{"compound": "bare (110)-oriented tungsten surface", "system": "surface W atom (bonded to H and 10 W; level with the adsorbate-free surface's top heavy atom; one of 4 alike) beside the adsorbed product of the step H2 → H* + H* (H2 dissociates at a bond to H), at a coverage of 0.88/nm²", "method": "r2SCAN ΔSCF on r2SCAN+rVV10 geometries", "remark": "its lab check passed, but had no case like this; the product may have lower forms", "W 4f7/2 BE (vs. E_F, one-point calibration to experiment) [eV]": 31.23, "W 4f7/2 chemical shift referenced to the substrate's own W 4f7/2 line [eV]": -0.16, "initial-state component of the W 4f7/2 binding energy shift with respect to the substrate line [eV]": 0.02, "screening component of the substrate-referenced tungsten 4f7/2 binding-energy shift [eV]": -0.18}